Computed values

Zn₂Mg₃Au (space group Amm2) by HSE06 hybrid DFT → volume 17.6 Å³/atom